Within r2SCAN on HSE06 geometries, a nearest-neighbor C(Si)–Ti(Si) pair in 4H-SiC (4H polytype, charge -1, spin 1/2, on the quasi-cubic site of Si and the quasi-cubic site of Si, about C1 symmetry, nucleus: Si with 4 C at 1.83 to 1.90 Å, 3.03 Å from the atom with the most spin) is found to have an integrated spin magnetization in the atom's Voronoi volume of 0.012 electrons. Within r2SCAN on HSE06 geometries, Sc on Hf's site next to Y on Hf's site in monoclinic HfO2 (P21/c) (charge -1, spin 1/2, about C1 symmetry, nucleus: Sc with 7 O at 2.06 to 2.26 Å, part of the defect, 2.15 Å from the atom with the most spin) (remark: this charge is never the stable one) is found to have an integrated spin magnetization in the atom's Voronoi volume of -0.012 electrons. Within DD-PBE0 on HSE06 geometries, a nearest-neighbor Sn(Si)–Cuᵢ pair in diamond cubic Si (Fd-3m) (charge 0, spin 1/2, about C2v symmetry, nucleus: Cu with 9 Si at 2.44 to 2.79 Å and 1 Sn at 2.77 Å, part of the defect and with the most spin) (remark: probably depends on the cell's size) is found to have an integrated spin magnetization in the atom's Voronoi volume of 0.099 electrons.